{"compound": "Bi8Ge3O18", "space_group": "Cc", "method": "HSE06 hybrid DFT", "theoretical least direct gap [eV]": 3.19}
{"compound": "BeTe", "space_group": "P6₃mc", "method": "HSE06 hybrid DFT", "theoretical least direct gap [eV]": 3.72, "lab value": "BeTe (F-43m): smallest direct gap = 4.1 eV (298 K)"}
{"compound": "SrBe3O4", "space_group": "P-62c", "method": "HSE06 hybrid DFT", "theoretical least direct gap [eV]": 5.72}
{"compound": "Cs₁₆K₂Ti₄O₁₇", "space_group": "P1̄", "method": "HSE06 hybrid DFT", "theoretical least direct gap [eV]": 2.25}
{"compound": "InSe₃", "space_group": "P1", "method": "HSE06 hybrid DFT", "theoretical least direct gap [eV]": 1.55}
{"compound": "Sc₂Zr₅GeSe₁₄", "space_group": "P1̄", "method": "r2SCAN meta-GGA", "theoretical least direct gap [eV]": 1.28}
{"compound": "NaRuO₄", "space_group": "I4₁/a", "method": "HSE06 hybrid DFT", "theoretical least direct gap [eV]": 1.84, "density [g/cm³]": 3.66, "energy above competing phases [meV/atom]": 90}
{"compound": "Hg₃Ge₁₇", "space_group": "Fd3̄m", "method": "HSE06 hybrid DFT", "theoretical least direct gap [eV]": 0.62, "theoretical band gap with spin-orbit coupling [eV]": 0.29}
{"compound": "PrO(NO₃)", "space_group": "P6̄2c", "method": "HSE06 hybrid DFT", "remark": "4f levels left out", "theoretical least direct gap [eV]": 3.26}
{"compound": "Be₂CO₄", "space_group": "R3̄", "method": "HSE06 hybrid DFT", "theoretical least direct gap [eV]": 9.37}
{"compound": "Li₄Be₄Sb₃As", "space_group": "I4̄2m", "method": "HSE06 hybrid DFT", "theoretical least direct gap [eV]": 1.73, "theoretical band gap with spin-orbit coupling [eV]": 1.51}
{"compound": "Sr₂O(O₂)", "space_group": "I4₁/amd", "method": "HSE06 hybrid DFT", "theoretical least direct gap [eV]": 4.86, "density [g/cm³]": 4.85, "energy above competing phases [meV/atom]": 39}
{"compound": "pyrochlore Y₂Ge₂O₇", "method": "HSE06 hybrid DFT", "theoretical least direct gap [eV]": 5.31, "theoretical band gap with spin-orbit coupling [eV]": 5.19}
{"compound": "(CO₂)(TeF₆)", "space_group": "Cmmm", "method": "r2SCAN+rVV10", "theoretical least direct gap [eV]": 4.08}
{"compound": "Na₂ZnSi₅", "space_group": "I4̄2d", "method": "HSE06 hybrid DFT", "theoretical least direct gap [eV]": 1.39}
{"compound": "Ac2TiO5", "space_group": "Pna21", "method": "HSE06 hybrid DFT", "theoretical least direct gap [eV]": 5.32, "theoretical band gap with spin-orbit coupling [eV]": 5.13}